With HSE06 on r2SCAN geometries, we obtain for an O atom (bonded to 1 In and 2 Ga; 2.37 Å from the defect) at interstitial H (charge -1; as a hydroxyl; nearest metals Zn at 2.1 Å, Ga at 2.3 Å, Ga at 2.5 Å, In at 2.9 Å and In at 3.2 Å) in a-InGaZnO4 obtained at a quenching rate of 270 K ps⁻¹ (remark: such values missed their lab check; a learned potential made the glass; metals trap two of the electrons, and in HSE06 such forms are almost never as stable as charge +1; includes a lasting rearrangement of the glass) a ¹⁷O quadrupolar coupling constant C_Q of 4.40 MHz. With HSE06 on r2SCAN geometries, we obtain for an O atom (bonded to 2 Ga and 2 Zn; 3.05 Å from the defect) at interstitial H (charge -1; as a hydroxyl; nearest metals Ga at 2.2 Å, Ga at 2.4 Å, Zn at 2.4 Å, Zn at 2.6 Å and Zn at 2.7 Å) in gallium zinc oxide (amorphous, 1 Ga per 1 Zn) (remark: such values missed their lab check; a learned potential made the glass; metals trap two of the electrons, and in HSE06 such forms are almost never as stable as charge +1; includes a lasting rearrangement of the glass) a ¹⁷O quadrupolar coupling constant C_Q of -3.55 MHz. With HSE06 on r2SCAN geometries, we obtain for an O atom (bonded to 2 In and 2 Zn at 1.90 to 2.21 Å) in amorphous InGaZnO_x (In/Ga/Zn molar ratio 2/1/1) (pristine, quenched model 5) (remark: such values missed their lab check; a learned potential made the glass) a ¹⁷O quadrupolar coupling constant C_Q of -1.01 MHz. With LAK on r2SCAN geometries, we obtain for an O atom (bonded to 3 Ga; 2.94 Å from the defect) at interstitial H (charge -1; as H on metal; nearest metals Ga at 1.5 Å, Ga at 1.9 Å, Ga at 3.1 Å, Ga at 3.6 Å and In at 3.8 Å) in amorphous In-Ga-Zn oxide (In:Ga:Zn = 2:3:1) (remark: such values missed their lab check; a learned potential made the glass; usually not the lowest form at this charge; includes a lasting rearrangement of the glass) a ¹⁷O quadrupolar coupling constant C_Q of 6.64 MHz.